Simulation summary

We ran RPBE//r2SCAN+rVV10 on an inhibitor layer of 1,3-dimethylimidazol-2-ylidene (bound by IMe → C5H7N2* + ½ H2) on bare tungsten(110) (1.48 nm² of surface per supercell) (remark: r2SCAN+rVV10 missed its lab check on layers' densities and losses; the full layer is bonded otherwise than a lone molecule) and found that its saturation packing density, limited by available sites or by a loss of over 2.0 eV in energy gain relative to the first molecule is 3.4 molecules per nm².